First-principles data

| formula | space group | case | theory | remark | result |
|---|---|---|---|---|---|
| monoclinic HfO2 | P21/c | Lu on Hf's site next to a vacancy of O, on the O site with 3 Hf neighbours at a mean 2.08 Å, net spin 0 μB at charge -1 and 1 μB at charge -2 | HISS | the pair isn't bound at some charges; such values missed their lab check | vertical photoionisation energy for electron release from charge state -2 1.10 eV |
| rutile TiO₂ | - | Cr replacing Ti (CrTi), spin magnetic moments of 1 and 2 μB in charge states +1 and 0, respectively | HSE06 | depends on the cell's size; the host also self-traps holes; such energies were too low in their lab check | vertical photoionization energy for hole emission from charge state +1 1.87 eV |